Computed values

## orthorhombic B$_{4}$FeHf (#65), neutral interstitial carbon atom ($\mathrm{C_{i}}$), 24-atom cell
r2SCAN+rVV10 results
density of states within about 0.4 eV of the Fermi level: 0.336 states/eV per atom

## cubic vanadium metal (#223), neutral interstitial oxygen atom ($\mathrm{O_{i}}$), 32-atom cell
LDA results
density of states within about 0.4 eV of the Fermi level: 1.247 states/eV per atom

## cubic uranium trisilicide (#221), substitutional hafnium on the uranium site ($\mathrm{Hf_{U}}$), 25% Hf
HSE06 results
density of states within about 0.4 eV of the Fermi level: 0.451 states/eV per atom

## hexagonal ordered W$_{0.8}$Mo$_{0.2}$C (#187), substitutional oxygen on the carbon site ($\mathrm{O_{C}}$) (site 1 of 3), 5% O
HSE06 results
density of states within about 0.4 eV of the Fermi level: 0.082 states/eV per atom

## tetragonal Nb$_{2}$Si$_{2}$Ti (#127)
r2SCAN results
density of states within about 0.4 eV of the Fermi level: 0.331 states/eV per atom

## Ba2Pd6GeAs (R-3m), neutral As-on-Pd antisite, 30-atom cell
HSE06 results
density of states within about 0.4 eV of the Fermi level: 0.305 states/eV per atom

## TaMo₂ReSe₈ (Pmm2), Sb on the Mo site (SbMo) (site 2 of 2), 1 out of 4
r2SCAN+rVV10 results
density of states within about 0.4 eV of the Fermi level: 0.324 states/eV per atom
spin polarisation near the Fermi level: -2.04 %
net spin moment of the cell: 0.628 μB
largest spin moment on one atom: 0.310 μB

## MgScAu4Zn2 (R-3m)
OFR2 results
density of states within about 0.4 eV of the Fermi level: 0.346 states/eV per atom